InGaZnO₄ with an amorphous structure, H atom (neighbours Ga at 1.69 Å (which has 4 O), In at 2.23 Å (5 O); nearest O at 2.52 and 2.54 Å) at an O vacancy holding one H (charge +1; as H on metal; the missing O was bonded to 2 In, 1 Ga and 1 Zn; nearest metals Ga at 2.0 Å, In at 2.3 Å, Zn at 2.3 Å, In at 2.4 Å and Zn at 3.3 Å) | HSE06 on r2SCAN geometries (remark: such values missed their lab check, which had only other elements; a learned potential made the glass) | ²H quadrupole coupling constant C_Q 0.049 MHz | EFG tensor asymmetry 0.38